First-principles data

With rev-vdW-DF2, we obtain for TiN a mean density of states in a window of roughly ±0.2 eV centred on EF of 0.427 states/eV per atom and an average Fermi velocity of 6.974 10⁵ m/s.
With PBE+D4, we obtain for a free-standing 2D crystal of Hg2PBr [R3m] (number of layers: 2) a mean density of states in a window of roughly ±0.2 eV centred on EF of 0.113 states/eV per atom.
Calculations on HfFeGe [P-62m] with LDA yield a mean density of states in a window of roughly ±0.2 eV centred on EF of 0.584 states/eV per atom.
Calculations on rutile VO2 [P42/mnm] with RPBE yield a mean density of states in a window of roughly ±0.2 eV centred on EF of 0.513 states/eV per atom, a spin polarization near EF of 99.13 % and a maximum spin magnetic moment on a single atom of 1.075 Bohr magnetons.
Calculations on WC-type TaN with r2SCAN+rVV10 yield a mean density of states in a window of roughly ±0.2 eV centred on EF of 0.029 states/eV per atom.
Calculations on the (10-10) face of Ga2InNi6Mn3 [P-3m1] (slab thickness = 3.6 Å) with GGA-PBE yield a mean density of states in a window of roughly ±0.2 eV centred on EF of 0.565 states/eV per atom and a maximum spin magnetic moment on a single atom of 3.695 Bohr magnetons.
With GGA-PBE, we obtain for ZrCo2Si2 [I4/mmm] a mean density of states in a window of roughly ±0.2 eV centred on EF of 0.507 states/eV per atom.
With GGA-PBE, we obtain for the (10-10) face of Zr2CN [R-3m] (slab thickness = 3.8 Å) a mean density of states in a window of roughly ±0.2 eV centred on EF of 0.367 states/eV per atom.